formula & theory & interface energy per unit area [J/m²] \\
\hline
trinickel boride deposited on gallium nitride (10$\bar{1}$0) & r2SCAN & 1.98 \\